## A15 Mo$_3$Al, point defect Pb$_{Al}$, substituted fraction x = 1/8
HSE06 results
density of states within about 0.4 eV of the Fermi level: 0.395 states/eV per atom

## cubic Hf$_4$Ir$_3$RhAs$_4$ (P$\bar{4}$3m, cubic)
PBEsol results
volume: 18.5 Å³ per atom

## tetragonal titanium monotelluride (TiTe) (I4$_1$md, tetragonal), neutral point defect C$_{i}$, supercell size: 36 atoms, chemical potential limit: Ti-rich
AM05 results
remark: doubtful: it includes the strain energy of another functional's geometry
defect formation energy: 2.03 eV

## rhombohedral YAlCO(11$\bar{2}$0) (R$\bar{3}$m, rhombohedral), 5.2 Å thick
LDA results
ionization potential: 3.60 eV

## tetragonal La$_2$Pd$_3$AlSi$_4$ (P$\bar{4}$m2, tetragonal), neutral point defect H$_{i}$, calculated in a cell of 40 atoms
r²SCAN results
density of states within about 0.4 eV of the Fermi level: 0.307 states/eV per atom

## monoclinic Cd$_2$Hg$_3$Se$_2$S$_3$ (Cm, monoclinic)
HSE06 results
calculated band gap: 0.44 eV

## La3Pt2 (R-3), neutral La vacancy (5-fold site), 30-atom cell, La-rich
MACE-MPA-0 (machine-learned potential) results
remark: doubtful: a label or description may not fit the structure that was computed
defect formation energy: 0.69 eV

## monoclinic Ga$_3$Al$_2$As$_4$Sb (Cm, monoclinic)
HSE06 results
calculated smallest direct gap: 1.501 eV

## orthorhombic calcium titanium oxide(001), 5.3 Å thick
LDA results
calculated band gap: 2.89 eV
measured: bulk CaTiO3 (Pnma): band gap 3.5 eV (powder)

## tetragonal VW$_2$Ge$_3$Si$_3$(110) (I4mm, tetragonal), 4.6 Å thick
r²SCAN results
density of states within about 0.2 eV of the Fermi level: 0.546 states/eV per atom

## RuCo2Al, (110) film, about 8 Å thick, with Ga for the outermost Al
r²SCAN results
work function: 4.84 eV

## Ba3ScTi2O9 (P-3m1), neutral O vacancy (next to 1 Sc and 1 Ti), 30-atom cell
PBEsol+U results
remark: doubtful
net spin moment of the cell: 0.000 μB

## 2H-TaSe2 (P63/mmc), Ga substituting for Ta, 1 in 8
rVV10 results
substitution energy: 2.78 eV

## chalcopyrite cadmium tin phosphide (I$\bar{4}$2d, tetragonal), point defect Mg$_{Sn}$, substituted fraction x = 1/8
r²SCAN results
substitution energy: 0.78 eV

## monoclinic ZrAsS (C2/m, monoclinic), neutral point defect Va$_{S}$, calculated in a cell of 30 atoms
HISS results
density of states within about 0.4 eV of the Fermi level: 0.149 states/eV per atom

## tetragonal CdBeZnHgTe$_4$ (I$\bar{4}$, tetragonal)
TASK results
hole mass (harmonic mean over directions): 0.254 m_e

## MnFeB8 (P2/m)
HSE06 results
net moment: 0.07 μB per atom

## MgZrAuAg (F-43m), Hf substituting for Zr, 1 in 8
r²SCAN results
density of states within about 0.4 eV of the Fermi level: 0.455 states/eV per atom

## hexagonal BaLaAu$_4$(11$\bar{2}$0) (P6/mmm, hexagonal), 4.8 Å thick
HISS results
work function: 3.90 eV

## ZrPt5As (P4/mmm), neutral Pt interstitial, 28-atom cell, from the pure elements
HSE06 results
remark: doubtful: it includes the strain energy of another functional's geometry
defect formation energy: 2.18 eV

## BiSbSeTe$_2$, atomically thin sheet
LDA results
remark: doubtful
ionization potential: 5.44 eV

## cubic ScPdNiGa(110) (F$\bar{4}$3m, cubic), 6.5 Å thick
HSE06 results
remark: doubtful: it includes the strain energy of another functional's geometry
surface energy: 1.33 J/m²

## orthorhombic lutetium scandate (LuScO$_3$) (Pnma, orthorhombic), (100) surface plane, 5.6 Å thick
r²SCAN+rVV10 results
surface energy: 1.73 J/m²

## B8 magnesium telluride(11$\bar{2}$0), 8.4 Å thick
r²SCAN results
electron affinity: 3.72 eV

## Ti3Al2 (R-3m), V substituting for Ti (next to 6 Al and 8 Ti), 1 in 21
r²SCAN results
remark: doubtful
lattice constant a: 4.481 Å
lattice constant c: 14.18 Å
mean distance from the doped site to its 14 nearest neighbours: 2.942 Å
change in volume per atom: -0.417 %

## tetragonal Pd$_9$Sn$_2$Bi (P4/mmm, tetragonal), neutral point defect Sn$_{Pd}$ (site 3 of 4), 24-atom simulation cell, with respect to the elemental phases
SCAN+rVV10 results
remark: doubtful: it includes the strain energy of another functional's geometry
defect formation energy: 1.65 eV

## monoclinic Hf$_2$VSnS$_8$ (P2/m, monoclinic), atomically thin sheet, N = 2 layers
r²SCAN+D3(BJ) results
largest spin moment on one atom: 1.082 μB

## hexagonal YHBrI (P$\bar{6}$m2, hexagonal), point defect Hf$_{Y}$ (site 2 of 2), substituted fraction x = 1/8
HSE06+D3(BJ) results
calculated widest gap near the Fermi level: 3.231 eV
calculated gap between filled and empty levels: 0.217 eV
net spin moment of the cell: 1 μB
largest spin moment on one atom: 0.386 μB

## hexagonal Zr$_4$GeC$_2$As(11$\bar{2}$0) (P$\bar{6}$m2, hexagonal), 5.0 Å thick
r²SCAN results
surface energy: 2.02 J/m²

## tetragonal TaIr (I4$_1$/amd, tetragonal), point defect Nb$_{Ta}$, substituted fraction x = 1/18
vdW-DF-cx results
density of states within about 0.4 eV of the Fermi level: 0.609 states/eV per atom

## orthorhombic Ga$_5$NAs$_4$(100) (Imm2, orthorhombic), 3.8 Å thick
PBEsol results
calculated band gap: 1.85 eV

## tetragonal Ti$_4$VGa$_3$ (I4/mcm, tetragonal)
PBEsol results
bulk modulus: 137 GPa